Simulation summary

r2SCAN run on orthorhombic Zr6ZnIn5 [Cmmm] finished: net moment = 0.00 μB/atom